{"formula": "beta-moly disilicide", "case": "F interstitial (F_i), with the pure elements as reservoirs", "xc": "rev-vdW-DF2 with HSE06 band edges", "remark": "an unsure finite-size correction; a lower state may be missing; not checked against measurements", "formation energy with Fermi level in mid gap [eV]": 2.01, "most stable charge with Fermi level in mid gap [e]": -1}
{"formula": "gallium monoarsenide", "case": "Li atom occupying a Ga lattice site (Li_Ga), with the pure elements as reservoirs", "xc": "HSE06 hybrid DFT", "remark": "not checked against measurements", "formation energy with Fermi level in mid gap [eV]": 0.97, "most stable charge with Fermi level in mid gap [e]": -2, "formation energy with Fermi level at valence band top (charge -1) [eV]": 1.89, "formation energy with Fermi level at valence band top (charge -2) [eV]": 2.32}
{"formula": "B-ditantalum pentoxide", "case": "vanadium atom occupying a Ta lattice site, with the pure elements as reservoirs", "xc": "r2SCAN with HSE06 band edges", "remark": "not checked against measurements", "formation energy with Fermi level in mid gap [eV]": 2.66, "most stable charge with Fermi level in mid gap [e]": 0.00}
{"formula": "cubic boron monoarsenide", "case": "Ni interstitial (Ni_i), with the pure elements as reservoirs", "xc": "rev-vdW-DF2 with HSE06 band edges", "remark": "a lower state may be missing; not checked against measurements", "formation energy with Fermi level in mid gap [eV]": 2.58, "most stable charge with Fermi level in mid gap [e]": 0.00}
{"formula": "aluminium nitride", "case": "vanadium atom occupying an Al lattice site, with the pure elements as reservoirs", "xc": "rev-vdW-DF2 with HSE06 band edges", "remark": "not checked against measurements", "formation energy with Fermi level in mid gap [eV]": 2.54, "most stable charge with Fermi level in mid gap [e]": 1}
{"formula": "zinc monoselenide", "case": "Si interstitial (Si_i), with the pure elements as reservoirs", "xc": "r2SCAN with HSE06 band edges", "remark": "a lower state may be missing; not checked against measurements", "formation energy with Fermi level in mid gap [eV]": 3.93, "most stable charge with Fermi level in mid gap [e]": 2}
{"formula": "4H-SiC", "sg": "P63mc", "case": "Ga on C's site, on the 2b site with 4 Si neighbours at a mean 1.88 Å, with the pure elements as reservoirs", "xc": "rev-vdW-DF2 with HSE06 band edges", "remark": "not converged with the cell's size; not checked against measurements", "formation energy with Fermi level in mid gap [eV]": 6.40, "most stable charge with Fermi level in mid gap [e]": 0.00}
{"formula": "tritantalum pentanitride", "sg": "#63", "case": "Si interstitial (Si_i), with the pure elements as reservoirs", "xc": "rev-vdW-DF2 with HSE06 band edges", "remark": "a lower state may be missing; not checked against measurements", "formation energy with Fermi level in mid gap [eV]": -1.00, "most stable charge with Fermi level in mid gap [e]": 4}